Crystal, Symmetry, Case, Functional, Calculated energy gap [eV]
Mg2CuF8, C2/m, -, r²SCAN0, 1.79
Zr3CoAl3Sn2 (10-10), No. 189, 6.0 Å film, r2SCAN meta-GGA, 0.00